DFT results

amorphous Ga-Zn-O with Ga:Zn = 1:5, O atom (bonded to 1 Ga and 3 Zn; 3.77 Å from the defect) at an O vacancy (charge 0; the missing O was bonded to 4 Zn; nearest metals Zn at 1.6 Å, Zn at 1.7 Å, Zn at 1.9 Å, Zn at 2.4 Å and Zn at 3.1 Å) | LAK on r2SCAN geometries (remark: such values missed their lab check; a learned potential made the glass) | oxygen-17 quadrupolar coupling C_Q: -2.73 MHz
amorphous In-Ga oxide (In:Ga = 1:5), O atom (neighbours Ga at 1.90 Å (which has 5 O), Ga at 1.91 Å (4 O), Ga at 1.92 Å (3 O); 2.62 Å from the defect) at an O vacancy holding one H (charge +1; as H on metal; the missing O was bonded to 1 In and 2 Ga; nearest metals Ga at 1.8 Å, In at 2.3 Å, Ga at 3.0 Å, Ga at 3.6 Å and Ga at 3.7 Å) | LAK on r2SCAN geometries (remark: such values missed their lab check; a learned potential made the glass; includes a lasting rearrangement of the glass) | oxygen-17 quadrupolar coupling C_Q: 4.94 MHz | electric field gradient asymmetry parameter: 0.53
amorphous In-Ga-O with In:Ga = 1:2, O atom (bonded to 3 Ga at 1.87 to 1.97 Å), pristine, quenched model 8 | HSE06 on r2SCAN geometries (remark: such values missed their lab check; a learned potential made the glass) | oxygen-17 quadrupolar coupling C_Q: 6.72 MHz
amorphous In-Ga-Zn oxide (In:Ga:Zn = 1:3:6), O atom (bonded to 1 Ga and 2 Zn; 3.11 Å from the defect) at an O vacancy holding two H (charge +2; as one H on metal and a hydroxyl; the missing O was bonded to 1 Ga and 3 Zn; nearest metals Ga at 1.6 Å, Zn at 2.1 Å, Zn at 2.1 Å, Zn at 2.6 Å and In at 3.4 Å) | r²SCAN (remark: such values missed their lab check; a learned potential made the glass; the sign means little, as η is near 1) | oxygen-17 quadrupolar coupling C_Q: 5.44 MHz | electric field gradient asymmetry parameter: 0.90
amorphous In-Ga-Zn oxide (In:Ga:Zn = 3:2:1), O atom (bonded to 1 In, 1 Ga and 1 Zn at 1.84 to 2.06 Å), defect-free, quenched sample 8 | HSE06 on r2SCAN geometries (remark: such values missed their lab check; a learned potential made the glass) | oxygen-17 quadrupolar coupling C_Q: -3.27 MHz
am-Ga2O3, O atom (bonded to 3 Ga; 2.71 Å from the defect) at an O vacancy holding one H (charge +1; as H on metal; the missing O was bonded to 3 Ga; nearest metals Ga at 1.9 Å, Ga at 2.1 Å, Ga at 2.1 Å, Ga at 3.0 Å and Ga at 3.2 Å) | HSE06 on r2SCAN geometries (remark: such values missed their lab check; a learned potential made the glass) | oxygen-17 quadrupolar coupling C_Q: 6.55 MHz
non-crystalline InGaZnO4 formed by cooling at 3 kelvin per picosecond, O atom (bonded to 1 In, 1 Ga and 1 Zn; 3.29 Å from the defect) at an O vacancy (charge 0; the missing O was bonded to 1 In, 1 Ga and 1 Zn; nearest metals Ga at 1.6 Å, Zn at 1.6 Å, In at 1.9 Å, Ga at 3.5 Å and Ga at 3.6 Å) | HSE06 on r2SCAN geometries (remark: such values missed their lab check; a learned potential made the glass) | oxygen-17 quadrupolar coupling C_Q: 5.20 MHz
amorphous In-Zn-O with In:Zn = 1:2, O atom (bonded to 2 In and 2 Zn; 3.68 Å from the defect) at interstitial H (charge -1; as a hydroxyl; nearest metals Zn at 2.5 Å, Zn at 2.6 Å, Zn at 2.6 Å, In at 2.7 Å and In at 2.7 Å) | LAK on r2SCAN geometries (remark: such values missed their lab check; a learned potential made the glass; it may ionize in a larger cell; metals trap two of the electrons, and in HSE06 such forms are almost never as stable as charge +1; includes a lasting rearrangement of the glass) | oxygen-17 quadrupolar coupling C_Q: -1.73 MHz